Calculated properties

Calculations on CCHCHCO on Rh(211) with rev-vdW-DF2 yield a shortest bond from adsorbate C to surface Rh of 1.99 Å, a shortest bond from adsorbate O to surface Rh of 2.12 Å, a longest C-C bond length within the adsorbate of 1.49 Å, a C-H bond length within the adsorbate of 1.10 Å and a C-O bond length within the adsorbate of 1.28 Å.